[DFT (LDA)] ordered HfAl₂.₅Ga₀.₅ (C222, no. 21) (remark: doubtful: it includes the strain energy of another functional's geometry): formation energy = -0.41 eV atom⁻¹
[mBEEF] ordered HfTe₀.₂₅Se₀.₇₅ (C2, no. 5): formation energy = -0.99 eV atom⁻¹